First-principles data

Within r2SCAN, PdGaBr6 (space group P-1) is found to have a V/N of 26.3 Å^3/atom.